Compound  Symmetry  Case  Method  Minimum optical phonon frequency ω_min at the Γ point (imaginary modes negative) [cm⁻¹]
Co7Fe3  Amm2  -  EAM (force field)  59.98
PtCuSn2  P-3m1  -  DFT (PBEsol)  100.7
BGaPSb  P3m1  +0.8% (10-10) biaxial strain  DFT-LDA  76.70
GeSSe  -  2D form, strained +1% along both in-plane axes  DFT (PBEsol)  133.5